Simulation summary

1. InGaPSb in #25, under biaxial strain of -2.4% in the (001) plane: CHGNet 0.3.0 (machine-learned potential) (remark: doubtful: it relaxed to a cell whose proportions differ from the given one's by over 8%; without LO-TO splitting) highest zone-center phonon frequency 220 cm⁻¹
2. Ba2ZrPbO6 in #123: DFT (LDA) (remark: without LO-TO splitting) highest zone-center phonon frequency 756 cm⁻¹